DFT results

The lithium interstitial adjacent to nitrogen at the oxygen position (Li$_{i}$–N$_{O}$) in monoclinic hafnium(IV) oxide (most stable geometry for each charge state) was studied in DFT-HSE06 (remark: the pair may not be bound; its two charges lie on unlike sites or axes; a charge isn't stable at this strain; not checked against measurements), where its transition level above the valence band top at +2% biaxial strain in the (001) plane (+2/0) equals 1.465 eV.
The nickel interstitial (Ni$_{i}$) in zirconium(IV) oxide (ZrO$_2$) [Pca2$_1$] was studied in DFT-r2SCAN, where its distance from the Ni atom to its nearest neighbour, O (charge +4) equals 1.83 Å, its distance from the Ni atom to its nearest neighbour, O (charge +3) equals 1.82 Å, its distance from the Ni atom to its nearest neighbour, O (charge +2) equals 1.91 Å and its distance from the Ni atom to its nearest neighbour, O (charge -2) equals 1.99 Å.